DFT results

[PBE0] Na2TiTeO6 (R3): calculated bandgap energy = 5.21 eV
[HSEsol] Ta5Ti3C8 (R3m, No. 160), substitutional niobium impurity at the tantalum site (site 3 of 5), Nb doping level: 20%: density of states N(E) averaged over approximately EF ± 0.4 eV = 0.232 states/eV per atom
[PET-OMat-S (machine-learned potential)] NiWP2 (10-10) surface (P63/mmc, No. 194), 5.7 Å thick: surface energy = 1.54 J m-2
[DFT-PBEsol] Pt8Ga (110) surface (I4/mmm, No. 139), 11.7 Å thick: surface energy = 2.18 J m-2
[HISS] Cu5Al4 (I4/mmm), (110) surface, 22.2 Å film (remark: doubtful: it includes the strain energy of another functional's geometry): surface energy = 1.48 J m-2
[DFT-r2SCAN] BaAg4As2 (P42/mnm, No. 136), substitutional silicon impurity at the arsenic site, 1/8 substitution: density of states N(E) averaged over approximately EF ± 0.4 eV = 0.244 states/eV per atom
[SCAN+rVV10] Nb9Te16Se2 (Cm, No. 8), far configuration: density of states N(E) averaged over approximately EF ± 0.4 eV = 0.424 states/eV per atom
[DFT (LDA)] Ti6CoCu (100) surface (I4/mmm, No. 139), 8.4 Å thick: density of states N(E) averaged over approximately EF ± 0.2 eV = 1.317 states/eV per atom
[CHGNet 0.3.0 (machine-learned potential)] orthorhombic EuCrO3 (001) surface, 8.0 Å thick (remark: not the ground state): surface energy = 0.84 J m-2
[HISS] SrCuMnTe3 (P21/m), (001) surface, 9.0 Å film: work function = 5.58 eV
[r²SCAN+rVV10] CoNiCu3 (11-20) surface (R3m, No. 160), 3.7 Å thick: calculated bandgap energy = 0.00 eV
[WC] RhPt8Pd2 (C2/m), (100) surface, 13.6 Å film: density of states N(E) averaged over approximately EF ± 0.2 eV = 1.856 states/eV per atom
[DFT-PBEsol] Cu6TaVTe8 (P-4m2, No. 115): formation enthalpy = -0.21 eV atom⁻¹
[PET-OMat-S (machine-learned potential)] Hf3Ru2NiGa2Al (Amm2): V/N = 16.4 Å³/atom
[AM05] Ir3Pt (P4/mmm, No. 123), neutral iridium vacancy defect (next to 12 Ir), 48-atom cell, Ir-rich growth conditions (remark: doubtful: it includes the strain energy of another functional's geometry): formation energy = 2.25 eV
[DFT (LDA)] LaNiAl (P21/c, No. 14), substitutional tin impurity at the aluminum site, 1/8 substitution: density of states N(E) averaged over approximately EF ± 0.4 eV = 0.624 states/eV per atom
[DFT-r2SCAN] SrCuF4 (I4/mcm, No. 140), substitutional oxygen impurity at the fluorine site, 1/16 substitution: unit-cell edge length a = 5.623 angstrom, cell parameter along the c axis = 10.61 angstrom, mean dopant–nearest-neighbour distance = 1.845 angstrom, ΔV/V (per-atom volumes) = -1.128 %
[MACE-MPA-0 (machine-learned potential)] K6O2Se (P-31m, No. 162): V/N = 33.1 Å³/atom
[HSE12s] Sc6IrAg5 (Immm), Cd substituting for Ag (site 1 of 3), 1 in 10: density of states N(E) averaged over approximately EF ± 0.4 eV = 0.560 states/eV per atom
[DFT-PBEsol] PtNi2Si3 (R3m, No. 160), substitutional aluminum impurity at the silicon site (site 1 of 3), 1/12 substitution: density of states N(E) averaged over approximately EF ± 0.4 eV = 0.401 states/eV per atom
[DFT-r2SCAN] Er2Zr2O7 (C2/m, No. 12): largest atomic spin magnetic moment = 2.916 μB
[MGGAC] AuAsTe4 (C2/m), (010) surface, 4.2 Å film: work function = 4.47 eV
[r²SCAN+D4] KBiSeTe (R3m), (11-20) surface, 6.6 Å film: valence band maximum below the vacuum level = 4.51 eV
[DFT-HSE06] ZnInAlTe4 (I-4, No. 82), substitutional germanium impurity at the aluminum site, 1/5 substitution: unit-cell edge length a = 6.203 angstrom, cell parameter along the c axis = 12.04 angstrom, ⟨d⟩ from the doped site to its 4 NNs = 2.752 angstrom, ΔV/V (per-atom volumes) = 0.425 %
[DFT-HSE06] Zr4AsSe5 (C2/m, No. 12) (remark: doubtful: it includes the strain energy of another functional's geometry): formation enthalpy = -1.48 eV atom⁻¹
[HSEsol] In2GaAlSe6 (110) surface (C2/c, No. 15), 8.7 Å thick: calculated min. direct gap = 2.234 eV
[DFT-PBEsol] Y5Ir2In4 (Pbam, No. 55), neutral indium vacancy defect (13-fold site), supercell size: 44 atoms: density of states N(E) averaged over approximately EF ± 0.4 eV = 0.610 states/eV per atom
[PET-MAD-S 1.6 (machine-learned potential)] Sn5Te6 (C2/m, No. 12), substitutional phosphorus impurity at the tellurium site (site 1 of 3), 1/18 substitution (remark: doubtful: it includes the strain energy of another functional's geometry): ΔE_sub = 1.05 eV
[r²SCAN+D3(BJ)] Nb3SnS6 (P6322, No. 182): density of states N(E) averaged over approximately EF ± 0.4 eV = 0.322 states/eV per atom
[r²SCAN+rVV10] Ca4YSe5 (110) surface (I4/m, No. 87), 13.0 Å thick: surface energy = 0.84 J m-2
[DFT-HSE06] Co2Pt4CuAl (010) surface (Cm, No. 8), 4.1 Å thick: calculated bandgap energy = 0.00 eV
[DFT-HSE06] Sr2NiCu3Si2 (11-20) surface (P3m1, No. 156), 10.2 Å thick: calculated bandgap energy = 0.00 eV